Computed values

| Compound | Symmetry | Case | Functional | Isomer shift δ at the Gd site referred to a source embedded in SmPd3 [mm/s] | Gd Mössbauer quadrupole coupling constant e²qQ [mm/s] | Principal EFG component V_zz at the Gd site [×10²¹ V/m²] | η_Q(Gd) |
|---|---|---|---|---|---|---|---|
| GdNi12B6 | Cmc21 | 155Gd Mössbauer spectrum | r2SCAN | 0.52 | -2.13 | -4.85 | 0.77 |